Computed values

We ran PBEsol on CdFe2SiP (space group I4mm) and found that its formation energy is -0.3 eV/atom.
When wurtzite BP is calculated with WC, the formation energy is -0.5 eV/atom. Experiment gives BP (cubic, F-43m) a formation enthalpy of -27.6 kcal/mol (298 K).
When LuAu2In (space group Fm-3m) is calculated with PET-OMat-S (machine-learned potential), the formation energy is -0.7 eV/atom.
When TaNbCo₃Ag (space group #160) is calculated with SevenNet-l3i5 (machine-learned potential), the formation energy is 0.1 eV/atom.
When Ag2NaIrH6 (space group Fm-3m) is calculated with PBEsol, the formation energy is 0.0 eV/atom.
We ran HSE06 on TaAgCo₂ (space group #123) (remark: doubtful: it includes the strain energy of another functional's geometry) and found that its formation energy is 0.4 eV/atom.
We ran LDA on Rb₄H₂O₂BrCl (space group #6) and found that its formation energy is -1.7 eV/atom.
When AuPdCuSn (space group I-4m2) is calculated with r2SCAN, the formation energy is -0.2 eV/atom.
We ran PET-OMat-S (machine-learned potential) on In4BP2As3 (space group R3m) and found that its formation energy is 0.0 eV/atom.
We ran optB86b-vdW on InGa2Al3As4Bi2 (space group Cm) (remark: doubtful: it includes the strain energy of another functional's geometry) and found that its formation energy is -0.2 eV/atom.
When CsMgAgTe2 (space group Cmme) is calculated with r2SCAN, the formation energy is -0.9 eV/atom.
When PbGe₄SeTe₄ (space group #139) is calculated with LDA (remark: doubtful: it includes the strain energy of another functional's geometry), the formation energy is -0.1 eV/atom.
When CsH2I (space group Pmmn) is calculated with rVV10, the formation energy is -0.9 eV/atom.
We ran HSE06 on Sr₂PdCu (space group #160) and found that its formation energy is -0.4 eV/atom.
We ran PET-OMAD-S (machine-learned potential) on Ta₃InC (space group #63) and found that its formation energy is -0.3 eV/atom.
We ran HSE06 on Ag8SF6 (space group R-3) and found that its formation energy is -0.9 eV/atom.
We ran PET-OMAD-S (machine-learned potential) on In₂GaBSb₃P (space group #25) and found that its formation energy is 0.1 eV/atom.
We ran PET-MAD-S 1.6 (machine-learned potential) on Cu₂InBTe₄ (space group #82) and found that its formation energy is -0.1 eV/atom.
When Ta₂W₄Mo (space group #166) is calculated with BEEF-vdW, the formation energy is -0.1 eV/atom.
When WSn₂S₅Te (space group #156) is calculated with LDA, the formation energy is -0.4 eV/atom.
When Na₂HgGeSe₄ (space group #121) is calculated with PBEsol, the formation energy is -0.6 eV/atom.
When Na₂PbCdCl₆ (space group #146) is calculated with r2SCAN, the formation energy is -1.7 eV/atom.
We ran r2SCAN+rVV10 on Ba2AsTaO6 (space group Fm-3m) and found that its formation energy is -2.8 eV/atom.
When WRu₂Cu (space group #225) is calculated with r2SCAN, the formation energy is 0.1 eV/atom.